Calculated properties

We ran RPBE//rev-vdW-DF2 on AlH(CH3)2Br adsorbed at the Al-terminated γ-TiAl(110) surface (remark: the same calculation in rev-vdW-DF2 missed its lab check; a bond is so stretched that an adsorbate may be little more than its pieces; some starts fell apart, so it may be short-lived) and found that its formation energy (against Al(s), HBr(g), CH4(g) and H2(g)) is -0.12 eV.
We ran r²SCAN+rVV10 on a surface Hf atom (bonded to 7 O, and to F of the adsorbate; 1.9 Å below the adsorbate-free surface's top heavy atom) beside intact adsorbed WF6 on hydroxylated monoclinic HfO2(-111), with 2.3 terminal OH and 2.3 bridging OH per nm² (coverage 0.76 per nm²) and found that its shortest bond length Hf-O is 2.00 Å, its longest bond length Hf-O is 2.38 Å and its bond length Hf-F (to the adsorbate) is 2.14 Å.
When W migration by the interstitial mechanism in Nb4N3 (I4/mmm) is calculated with r2SCAN, the Bader charge of W (in the lowest state) is -0.02 e, the magnetic moment of W (in the lowest state) is 0.0 μB, the relaxation volume (in the lowest state) is 19.5 Å³, the shortest W-N distance (in the lowest state) is 2.25 Å and the shortest W-Nb distance (in the lowest state) is 2.37 Å.
We ran HISS on W_Ga-H complex near the a-HfO2/a-InGaZnO4 interface (2.8 Å into the amorphous InGaZnO4 from interface 1) (remark: one site in one model; includes a wider rearrangement of the stack; an unsure charge correction; not checked against measurements) and found that its binding energy (positive if bound) relative to a free H atom (Fermi level at the VBM of amorphous InGaZnO4) is 6.98 eV, its binding energy (positive if bound) relative to a free H atom (Fermi level at mid-gap of amorphous InGaZnO4) is 5.21 eV and its binding energy (positive if bound) relative to a free H atom (Fermi level at the CBM of amorphous InGaZnO4) is 2.83 eV.
When an O atom (bonded to C, and to Mo of the surface) of intact adsorbed CoCp(CO)2 on Mo(110) with one threefold-site O atom per two top-layer Mo atoms (2×1 periodicity) (coverage 0.89 per nm²) is calculated with r²SCAN+rVV10, the bond length O-C is 1.24 Å, the bond length O-Mo (to the surface) is 2.20 Å and the height above the adsorbate-free surface's top heavy atom is 1.0 Å.
When an O atom (bonded to 3 In and 1 Zn; 3.71 Å from the defect) at an O vacancy (charge +2; the missing O was bonded to 3 In and 1 Zn; nearest metals Zn at 1.9 Å, In at 1.9 Å, In at 2.6 Å, In at 2.9 Å and In at 3.0 Å) in amorphous mixed oxide of indium, gallium and zinc in the atomic proportions 3:1:2 is calculated with LAK on r²SCAN geometries (remark: such values missed their lab check; a learned potential made the glass), the quadrupole coupling C_Q of ¹⁷O is -2.15 MHz.
When N on O's site in θ-Al2O3 (C2/m) (charge +2, spin 1/2, on the O site with 3 Al at a mean 1.83 Å, about C1 symmetry, nucleus: O with 3 Al at 1.73 to 1.87 Å, 2.7 Å from the atom with the most spin) is calculated with r²SCAN on HSE06 geometries, the quadrupole coupling eQVzz/h of ¹⁷O is 3.56 MHz and the net spin on the atom (in its Voronoi cell) is 0.025 electrons.
We ran r²SCAN+rVV10//rev-vdW-DF2 on the reaction Ru(tmm)(CO)3* + O* → Ru(CO)3* + CH2C(CH2)CH2O* on Ru(0001) precovered with 5.0 O per nm² (1.59 nm² cell, tmm: trimethylenemethane) (remark: the same calculation in rev-vdW-DF2 missed its lab check on clean surfaces' barriers; the barrier may be too low, as DFT didn't follow the whole path; DFT didn't follow the whole path; the saddle is mainly another motion than the bond's breaking) and found that its activation barrier from the separately adsorbed reactants is 1.37 eV.
We ran transition-state theory on r²SCAN+rVV10 on the reaction O-H* + SiHCl3 → O-SiHCl2* + HCl on methylated amorphous SiO2 (a model of SiOCH), with 2.8 Si-CH3 and 1.4 OH per nm² (1.45 nm² cell, gas at 10 Pa) (remark: this method missed its lab check on sticking probabilities; a higher saddle may lie on the way; one patch of a glass that a learned potential made; the slab may have a lower form) and found that its Arrhenius activation energy of the reaction from the adsorbed state (250 °C) is 0.87 eV, its log10 of the prefactor of the reaction from the adsorbed state in s⁻¹ (250 °C) is 11.2, its log10 of the rate constant of the reaction from the adsorbed state in s⁻¹ (250 °C) is 2.9, its log10 of the reverse rate constant in s⁻¹ (250 °C) is 0.0 and its log10 of the reaction probability per collision (250 °C) is -9.3.
We ran PBEsol on polar orthorhombic (Pca21) ZrO2 with Ti on 6.25% of the cation sites (clamped to the polar phase's (001) plane at 0% biaxial strain, in its own lowest orientation, one quasi-random Zr30Ti2O64 cell) (remark: not checked against measurements) and found that its shortest edge of the pseudocubic cell is 5.030 Å, its middle edge of the pseudocubic cell is 5.056 Å and its longest edge of the pseudocubic cell is 5.249 Å.
When F solute at the Ir Σ5(210)[001] STGB (fcc) (substituting for Ir, 3.03 solute atoms per nm²) is calculated with LAK + Landauer transport (remark: the same calculation in r2SCAN missed its lab check on pure metals' clean boundaries; the solute changed the boundary's structure), the specific resistance added to the clean boundary's is 0.35 fΩ m², the specific resistance is 0.837 fΩ m², the mean electron reflection probability is 62.8 % and the Landauer conductance per area is 0.7504 ×10¹⁵ S/m².
When an O atom (bonded to 1 In, 1 Ga and 2 Zn; 3.15 Å from the defect) at an O vacancy (charge 0; the missing O was bonded to 1 In, 1 Ga and 1 Zn; nearest metals In at 1.4 Å, Ga at 1.6 Å, Zn at 2.3 Å, Zn at 2.8 Å and Zn at 3.0 Å) in InGaZnO4 in the amorphous phase is calculated with r2SCAN (remark: not checked against measurements; a learned potential made the glass; with the core hole its sign may differ), the initial-state O 1s binding-energy shift (relative to its element's mean in the defect-free film) is 0.38 eV and the initial-state O 1s binding-energy shift (relative to the same atom without the defect) is 0.02 eV.
We ran LC-ωPBE-D3(BJ)/SMD//B3LYP-D4 with no outer waters on the aqueous equilibrium [Ti(OH)4(H2O)2] + C6H13NO4 ⇌ [Ti(C6H11NO4)(OH)2] + 4 H2O (ligand, in any protonation state: bicinate) (remark: not checked against measurements, and ωB97M-V/SMD's mean absolute error on binding constants is 8.1 log units) and found that its log10 of the equilibrium constant at 25 °C is 16.0.
We ran RPBE ΔSCF on r²SCAN+rVV10 geometries on a surface Si atom (bonded to 3 Co and Si, and to C of the adsorbate; level with the adsorbate-free surface's top heavy atom) beside intact adsorbed HCHO on pristine CoSi2(111) terminated by a complete Si–Co–Si triple layer (coverage 0.91 per nm²) (remark: its lab check passed, but had no case like this) and found that its core-level Si 2p3/2 binding energy (from the Fermi level, calibrated to one measured line) is 99.08 eV and its core-level Si 2p3/2 binding-energy shift (relative to the substrate's own line) is -0.42 eV.
We ran ωB97M-V without VV10//ωB97X-D3(BJ) on gaseous Co(NH2) (name: amidocobalt) (remark: spin-contaminated) and found that its dipole moment is 2.29 D.
When the gas-phase ligand exchange SiH3N(CH3)2 + AlH(CH3)2 → SiH4 + Al(N(CH3)2)(CH3)2 is calculated with ωB97M-V//ωB97X-D3(BJ) (remark: not checked against measurements), the activation enthalpy at 298 K (from separated reactants, singlet path) is -45.8 kJ/mol.
We ran HSE06 + one-dimensional multiphonon theory on an interstitial H atom in 2H-AlN (net spin 1 μB at charge 0 and 0 μB at charge -1) (remark: one charge is never the lowest (negative U); other routes probably dominate; such values missed their lab check badly, and real capture can be far faster) and found that its direct multiphonon capture cross-section at 300 K (hole capture at charge -1) is 3.4e-19 cm², its direct multiphonon capture cross-section at 150 K (hole capture at charge -1) is 4.8e-19 cm², its direct multiphonon capture cross-section at 450 K (hole capture at charge -1) is 4.2e-19 cm², its direct multiphonon capture coefficient at 300 K (hole capture at charge -1) is 3.1e-12 cm³/s and its activation energy of the capture cross-section near 300 K (hole capture at charge -1) is 0.00 eV.
We ran ωB97M-V/C-PCM//B3LYP-D4 on the H2SO4-induced splitting of the Si–N bond in a water-solvated silicon nitride cluster (Si(NH2)2F-NHSiH3) (3 further explicit waters, etchant at 1 mol/L, its parts already together, associative path) (remark: this method missed its lab check; the change with temperature is unreliable; probably overstates the barrier, as another protonated group would leave first; ωB97M-V's Si-N barriers are far below those from measured etch rates) and found that its log10 of the Eyring rate per bond in s⁻¹ (80 °C, 1 mol/L of preassociated etchant) is 5.6 and its log10 of the Eyring rate per bond in s⁻¹ (160 °C, 1 mol/L of preassociated etchant) is 6.7.
When pseudomorphic Ir/Al(110) is calculated with RPBE (remark: the same calculation in r2SCAN+rVV10 missed its lab check on wetting; the first layer mixes with or tears the substrate; includes a change of the substrate itself), the energy per atom to add monolayer 1 from the unstrained bulk metal (negative if it wets) is -1.70 eV, the change in surface energy from the first monolayer, against the bulk metal is -2.33 J/m² and the binding energy per atom of the first monolayer against free atoms (positive if bound) is 8.23 eV.
We ran r²SCAN+rVV10 on the reaction Si-C + HF → Si-F + H-C of one molecule with one Si-C bond in hydrogen-free a-SiOC containing 9 at.% carbon (Si42C10O64 cell) (at one 2.05 Å bond picked for a low transition state, with the attacked Si bonded to 2 O and 2 C, and the leaving C to 4 Si at angles of 100°, 101° and 113° to the bond, at the transition state) (remark: the glass is a bond-switching model) and found that its Bader charge of the attacked Si is 2.89 e, its Bader charge of the leaving C is -2.55 e, its Bader charge of the molecule's F is -0.80 e and its Bader charge of the transferred H is 0.68 e.
We ran PBEsol on cleavage through a sheet of Nb on Co sites in the (0001) plane of Co (P63/mmc) (4.78 Nb per nm² or 1 per 4 primitive cells of the plane, neutral cell, cut between atomic planes 1.98 Å apart) and found that its largest atomic magnetic moment (at a rigid opening of 2.2 Å) is 1.80 μB and its largest atomic magnetic moment (rigidly separated, far apart) is 1.79 μB.
When a Mo-on-Ti substitution in orthorhombic TiSi2 (Fddd, orthorhombic) (with a the shortest axis and c the longest) is calculated with r²SCAN + defect scattering theory (remark: not checked against measurements), the residual resistivity in the dilute limit (averaged over directions) is 7.12 μΩ cm per at.%, the residual resistivity in the dilute limit (along a) is 6.82 μΩ cm per at.%, the residual resistivity in the dilute limit (along b) is 7.00 μΩ cm per at.% and the residual resistivity in the dilute limit (along c) is 7.53 μΩ cm per at.%.
We ran HSE06 on a defect pair of a N-on-O substitution and a C-on-O substitution in beta-Ga2O3 (charge 0, spin 1/2, on the O site with 3 Ga at a mean 1.87 Å and the O site with 3 Ga at a mean 1.87 Å, about Cs symmetry, nucleus: C with 1 N at 1.43 Å and 3 Ga at 2.01 to 2.06 Å, part of the defect and with the most spin) (remark: this charge is never the stable one) and found that its principal ¹³C hyperfine value (smallest in size) is -7.32 MHz, its principal ¹³C hyperfine value (middle in size) is -9.55 MHz, its principal ¹³C hyperfine value (largest in size) is 138 MHz and its core-polarization part of the isotropic ¹³C hyperfine coupling is -55.4 MHz.
When one impact of a neutral 5 eV Ar atom on (0001)-oriented graphite (incident at 60° from the normal, on a line that passes 1.79 Å from C at the top and 1.37 Å from C at the top, slab at 0 K) is calculated with PBEsol molecular dynamics (remark: not checked against measurements; one trajectory, not a mean), the kinetic energy of the reflected Ar is 3.84 eV and the share of its energy that the reflected Ar keeps is 76.9 %.
We ran HSE06 on a Ni-on-Zn substitution in zinc blende ZnTe (remark: spin-orbit coupling matters here, and is left out; less sure for a partly filled d or f shell; this method missed its lab check) and found that its transition level above valence band (0/-1) is 0.99 eV and its transition level below conduction band (0/-1) is 1.33 eV.
When the gas-phase reaction ZnMe(acac) → ZnMe + acac (acac: acetylacetonato) is calculated with a collision-limit estimate on PBE0-D3(BJ) (remark: not checked against measurements), the log10 of an upper bound on the high-pressure rate constant in s⁻¹ (200 °C) is -24.6, the log10 of an upper bound on the high-pressure rate constant in s⁻¹ (300 °C) is -16.9 and the log10 of an upper bound on the high-pressure rate constant in s⁻¹ (400 °C) is -11.6.
When an In atom (neighbours O at 2.09, 2.12, 2.16, 2.24 and 2.27 Å; nearest metal Ga at 2.87 Å; 3.78 Å from the defect) at an O vacancy (charge +1; the missing O was bonded to 2 Ga and 1 Zn; nearest metals Ga at 1.7 Å, Ga at 1.7 Å, Zn at 2.0 Å, Zn at 3.1 Å and Zn at 3.5 Å) in amorphous mixed oxide of indium, gallium and zinc in the atomic proportions 1:3:6 is calculated with r2SCAN (remark: not checked against measurements; a learned potential made the glass; this method's Ga and In couplings were 30 to 70% too small in two measured radicals; the isotropic part lacks core polarization; this form is never the stable one in HSE06), the isotropic ¹¹⁵In hyperfine coupling is 137 MHz, the principal ¹¹⁵In hyperfine value (smallest in size) is 134 MHz, the principal ¹¹⁵In hyperfine value (middle in size) is 134 MHz and the principal ¹¹⁵In hyperfine value (largest in size) is 142 MHz.
We ran r²SCAN+rVV10//rev-vdW-DF2 on the loss of the N(CH3)2 ligand from Nb(N(CH3)2)* to give Nb* + N(CH3)2* on the Si termination of NbSi2(10-12) (remark: the same calculation in rev-vdW-DF2 missed its lab check) and found that its activation barrier from the adsorbed reactant is 1.16 eV.
When a vacuum-separated Hf0.5Zr0.5O2 (100) slab containing 6 cation layers and constructed from the monoclinic structure (space group P21/c) (Hf and Zr in alternate planes, with 1 × (O replaced by 2 F) on each face per 27 Å² cell) is calculated with r²SCAN+rVV10 (remark: not checked against measurements), the mean bond length in cation layer 1 (counted from the face with the higher vacuum level) is 2.065 Å, the mean bond length in cation layer 2 (counted from the face with the higher vacuum level) is 2.135 Å, the mean bond length in cation layer 3 (counted from the face with the higher vacuum level) is 2.134 Å, the mean bond length in cation layer 4 (counted from the face with the higher vacuum level) is 2.134 Å, the mean bond length in cation layer 5 (counted from the face with the higher vacuum level) is 2.133 Å and the mean bond length in cation layer 6 (counted from the face with the higher vacuum level) is 2.082 Å.
We ran PBE0-D3(BJ) on the gas-phase reaction Y(iBu)3 → Y(iBu)2 + iBu (remark: not checked against measurements) and found that its bond dissociation enthalpy at 298 K is 276.8 kJ/mol and its reaction entropy at 298 K and 1 bar is 212 J/(mol K).
We ran ωB97M-V//r²SCAN+rVV10 with a CCSD(T) cluster correction on the etch step (*N)2(*NH)Si(NH2) + HF(g) → (*N)2(*NH)SiF + NH3(g) (HF replacing NH2, with a neighbouring group of the surface as the proton's relay) on NH2/NH-terminated β-Si3N4(0001) (6.0 and 6.0 nm⁻², respectively) (1.50 nm² cell) (remark: r2SCAN+rVV10 missed its lab check on barriers; a higher saddle may lie on the way; the saddle covers only a later part of the step; the saddle covers only part of the step) and found that its reverse barrier (from the adsorbed products) is 2.38 eV.
When Pca2₁ ZrO2 with In on 12.5% and Ta on 12.5% of the cation sites (stress-free, one quasi-random Zr24In4Ta4O64 cell) is calculated with r²SCAN+rVV10 (remark: not checked against measurements), the mean optical permittivity is 5.07.